Calculated properties

Q: What does linear response in LDA give for intermetallic HfNi₄Pd in F-43m?
A: The highest Stoner factor is 0.74.